Simulation summary

At the optB88-vdW level, rock-salt SrO in Fm-3m shows a G_Hill of 65.03 GPa, an isotropic Young's modulus in the Voigt–Reuss–Hill (VRH) scheme of 159.8 GPa, a VRH Poisson's ratio of 0.229, a polycrystalline longitudinal sound velocity of 6.080 km s⁻¹, a vt (polycrystal) of 3.606 km s⁻¹ and a Debye characteristic temperature from elastic data of 460.6 K. Experimentally, SrO (Fm-3m) has a shear modulus of 58.72 GPa (rock salt, single crystal, 300 K, Hill average from single-crystal constants, ultrasonic pulse), a Young's modulus of 142.3 GPa (300 K, Hill average of single-crystal elastic constants), a Poisson's ratio of 0.21, a longitudinal speed of sound of 5.77 km/s (rock salt, polycrystal), a transverse speed of sound of 3.49 km/s (240 K, Hill average of single-crystal elastic constants) and a Debye temperature of 446 K (rock salt, calorimetric, from very high temperature heat capacity).